DFT results

The etch step (*O)3Ti(OH) + HF(g) → (*O)3TiF + H2O(g) (HF replacing OH; Ti in place of the reacting Si atom) on α-cristobalite SiO2(101) slab terminated by 4.9 single Si–OH groups per nm² of surface (1.63 nm² cell) was studied in HSE06-D3(BJ)//r2SCAN+rVV10, where its calculated gap of the thin slab with its surface states (before the step) equals 6.40 eV, its highest occupied level of the slab (before the step, relative to vacuum) equals -9.17 eV, its lowest unoccupied level of the slab (before the step, relative to vacuum) equals -2.77 eV, its calculated gap of the thin slab with its surface states (after the step, with any gaseous product gone) equals 6.38 eV, its highest occupied level of the slab (after the step, with any gaseous product gone, relative to vacuum) equals -9.15 eV and its lowest unoccupied level of the slab (after the step, with any gaseous product gone, relative to vacuum) equals -2.77 eV.